Simulation summary

Formula, Symmetry, Case, Method, Remark, Bond length d of the most stretched Pd–Pd pair at a shear strain of 10.5% [angstrom], Bond length d of the most stretched Pd–Pd pair at a shear strain of 14% [angstrom], Bond length d of the most stretched Pd–Pd pair at a shear strain of 17.5% [angstrom], Bond length d of the most stretched Pd–Pd pair at a shear strain of 21% [angstrom], Bond length d of the most stretched Pd–Pd pair at a shear strain of 21.9% [angstrom], Bond length d of the most stretched Pd–Pd pair at a shear strain of 22.8% [angstrom]
cubic Pd, Fm-3m, "in shear on (111) along [-1-12], other stresses relaxed", r2SCAN meta-GGA, "a lower, probably false magnetic state was set aside; past the first instability in r2SCAN", 2.856, 2.901, 2.953, 3.010, 3.024, 3.038